* NbOSe, nanosheet: DFT (PBE) density of states within about 0.2 eV of the Fermi level 1.204 states/eV per atom
* ZnMn4O8 (space group R-3m): DFT (PBEsol) magnetic moment 0.8 μB per atom
* 1T-TiS2 (space group P-3m1): hybrid DFT (HSE06) computed band gap 0.6 eV; vs measured: band gap = 0.17 eV (1T)
* ordered Nb0.5Ta0.5 (space group Cmmm): DFT (PBEsol) volume 18 Å³ per atom